DFT results

compound & symmetry & system & theory & remark & result \\
\hline
Li$_{2}$MnF$_{6}$ & #113 & - & DFT (PBEsol) & - & highest spin magnetic moment among all atomic sites 2.931 μ_B; ΔE vs. P42/mnm order 254.3 meV/atom \\
ordered Cs$_{0.5}$Rb$_{0.5}$CrF$_{5}$ & #4 & - & r2SCAN meta-GGA & - & highest spin magnetic moment among all atomic sites 1.970 μ_B \\
Sb2IrCoO6 & P4mm & - & HSE06 hybrid DFT & - & highest spin magnetic moment among all atomic sites 0.543 μ_B \\
σ-Ni2P2O7 & P21/c & +1% biaxial strain in the (001) plane & HSEsol & not the ground state & highest spin magnetic moment among all atomic sites 1.758 μ_B \\